DFT results

DFT (PBEsol) predicts that Fe4ZrGe2 (P42/mnm) has a density of 8.434 g/cm^3, an average nearest-neighbor distance of 2.384 Å, an a of 6.941 Å, a unit cell dimension c of 3.759 Å and a mean Ge–neighbor distance (6 nearest neighbors) of 2.365 Å.

DFT (PBEsol) predicts that OsRu2Zn3F18 (P3) has a density of 5.000 g/cm^3, an average nearest-neighbor distance of 1.911 Å, an a of 5.140 Å, a unit cell dimension c of 13.51 Å, a mean Os–neighbor distance (6 nearest neighbors) of 1.941 Å and a mean Ru–neighbor distance (6 nearest neighbors) of 1.924 Å.

hybrid DFT (HSE06) predicts that La3Li4SbO8 (I4mm) has a density of 5.112 g/cm^3, an average nearest-neighbor distance of 2.110 Å, an a of 4.943 Å, a unit cell dimension c of 18.46 Å, a mean nearest-neighbor distance dNN(La) of 2.136 Å and a mean nearest-neighbor distance dNN(Sb) of 1.923 Å.

DFT (PBEsol) gives Co4Fe2Si3Ge (Pmm2) a density of 7.209 g/cm^3, an average nearest-neighbor distance of 2.334 Å, an a of 3.721 Å, a lattice parameter b of 4.813 Å, a unit cell dimension c of 6.486 Å and a mean Ge–neighbor distance (6 nearest neighbors) of 2.348 Å.

DFT (r2SCAN) predicts that Fe4P2O11 (P-1) (remark: not the ground state) has a density of 4.227 g/cm^3, an average nearest-neighbor distance of 1.680 Å, an a of 5.022 Å, a lattice parameter b of 6.384 Å, a unit cell dimension c of 6.470 Å and a mean P–neighbor distance (4 nearest neighbors) of 1.541 Å.

DFT (r2SCAN) gives Cu4NiCo3 (Fmm2) a density of 9.088 g/cm^3, an average nearest-neighbor distance of 2.419 Å, an a of 4.899 Å, a lattice parameter b of 8.219 Å, a unit cell dimension c of 8.889 Å and a mean Ni–neighbor distance (12 nearest neighbors) of 2.513 Å.

DFT (r2SCAN) gives Hg3PbSe4 (Pmn21) a density of 7.294 g/cm^3, an average nearest-neighbor distance of 2.710 Å, an a of 8.911 Å, a lattice parameter b of 7.745 Å, a unit cell dimension c of 7.420 Å and a mean Pb–neighbor distance (4 nearest neighbors) of 2.958 Å.

DFT (r2SCAN) predicts that Ni4MoTa5Ru6 (Fmm2) has a density of 13.37 g/cm^3, an average nearest-neighbor distance of 2.632 Å, an a of 7.578 Å, a lattice parameter b of 7.701 Å, a unit cell dimension c of 15.68 Å and a mean Mo–neighbor distance (12 nearest neighbors) of 2.782 Å.

DFT (PBEsol) predicts that Na2LiBa3SbBi2 (Amm2) has a density of 5.400 g/cm^3, an average nearest-neighbor distance of 3.283 Å, an a of 5.047 Å, a lattice parameter b of 14.78 Å, a unit cell dimension c of 8.281 Å and a mean Na–neighbor distance (12 nearest neighbors) of 3.638 Å.

DFT (PBEsol) predicts that MnSrBa2SO5 (I4mm) has a density of 5.043 g/cm^3, an average nearest-neighbor distance of 2.122 Å, an a of 5.951 Å, a unit cell dimension c of 9.841 Å, a mean nearest-neighbor distance dNN(O) of 1.807 Å and a mean nearest-neighbor distance dNN(S) of 2.652 Å.

hybrid DFT (HSE06) predicts that Na5AuBr4 (C2/m) has a density of 3.863 g/cm^3, an average nearest-neighbor distance of 2.982 Å, an a of 14.16 Å, a lattice parameter b of 4.219 Å, a unit cell dimension c of 10.45 Å and a lattice parameter β (conventional cell) of 119.6 degrees.

DFT (r2SCAN) predicts that SnCa6SiO2 (I4/mmm) has a density of 3.208 g/cm^3, an average nearest-neighbor distance of 2.582 Å, an a of 6.743 Å, a unit cell dimension c of 9.545 Å, a mean Si–neighbor distance (12 nearest neighbors) of 3.373 Å and a mean Sn–neighbor distance (12 nearest neighbors) of 3.373 Å.

DFT (PBEsol) gives K4H4SeS3 (P1) a density of 1.468 g/cm^3, an average nearest-neighbor distance of 1.975 Å, an a of 6.613 Å, a lattice parameter b of 6.739 Å, a unit cell dimension c of 9.663 Å and a mean nearest-neighbor distance dNN(Se) of 1.486 Å.

DFT (r2SCAN) predicts that Mo5Ta4 (Fmmm) has a density of 13.37 g/cm^3, an average nearest-neighbor distance of 2.732 Å, an a of 4.553 Å, a lattice parameter b of 9.685 Å, a unit cell dimension c of 13.56 Å and a mean Ta–neighbor distance (14 nearest neighbors) of 2.978 Å.

DFT (r2SCAN) predicts that ordered Ti5Si0.5Ge0.5 (C2/m) has a density of 4.926 g/cm^3, an average nearest-neighbor distance of 2.732 Å, an a of 7.837 Å, a lattice parameter b of 7.667 Å, a unit cell dimension c of 6.790 Å and a lattice parameter β (conventional cell) of 106.8 degrees.

DFT (r2SCAN) predicts that TiSi3O8 (Immm) has a density of 4.252 g/cm^3, an average nearest-neighbor distance of 1.784 Å, an a of 5.516 Å, a lattice parameter b of 6.011 Å, a unit cell dimension c of 6.128 Å and a mean Ti–neighbor distance (6 nearest neighbors) of 1.917 Å.

DFT (PBEsol) gives Pt6CrV (P4/mmm) a density of 18.32 g/cm^3, an average nearest-neighbor distance of 2.717 Å, a mean V–neighbor distance (12 nearest neighbors) of 2.723 Å and a mean Cr–neighbor distance (12 nearest neighbors) of 2.742 Å.

DFT (PBEsol) predicts that CsKNa2Mg4Bi4 (I4mm) has a density of 4.788 g/cm^3, an average nearest-neighbor distance of 3.163 Å, an a of 6.760 Å, a unit cell dimension c of 17.47 Å, a mean K–neighbor distance (9 nearest neighbors) of 3.783 Å and a mean Cs–neighbor distance (9 nearest neighbors) of 3.863 Å.

r²SCAN+D3(BJ) gives ordered Ta0.5Nb0.5S2 (Pm) a density of 5.732 g/cm^3, an average nearest-neighbor distance of 2.458 Å, a mean Ta–neighbor distance (6 nearest neighbors) of 2.466 Å and a mean Nb–neighbor distance (6 nearest neighbors) of 2.473 Å.

DFT (r2SCAN) gives Nb2Ta3Ge (Cmmm) a density of 12.70 g/cm^3, an average nearest-neighbor distance of 2.802 Å, an a of 4.452 Å, a lattice parameter b of 13.49 Å, a unit cell dimension c of 3.489 Å and a mean Nb–neighbor distance (8 nearest neighbors) of 2.836 Å.

HSE06+D3 predicts that Bi3SbSe2Te4 (Pm) has a density of 7.332 g/cm^3, an average nearest-neighbor distance of 2.993 Å, an a of 7.389 Å, a lattice parameter b of 4.261 Å, a unit cell dimension c of 10.49 Å and a lattice parameter β (conventional cell) of 103.6 degrees.

DFT (r2SCAN) predicts that HfZr3Pd4Cu4In4 (P-43m) has a density of 9.681 g/cm^3, an average nearest-neighbor distance of 2.791 Å, an a of 6.487 Å, a mean Zr–neighbor distance (8 nearest neighbors) of 2.820 Å and a mean Hf–neighbor distance (8 nearest neighbors) of 2.776 Å.

rev-vdW-DF2 gives Sn4ZrGeS12 (C2/m) a density of 4.214 g/cm^3, an average nearest-neighbor distance of 2.555 Å, an a of 35.40 Å, a lattice parameter b of 3.635 Å, a unit cell dimension c of 6.361 Å and a lattice parameter β (conventional cell) of 99.77 degrees.

DFT (r2SCAN) predicts that Nb3VAs4Te4 (C2) has a density of 7.418 g/cm^3, an average nearest-neighbor distance of 2.708 Å, an a of 6.554 Å, a lattice parameter b of 12.85 Å, a unit cell dimension c of 6.556 Å and a lattice parameter β (conventional cell) of 112.4 degrees.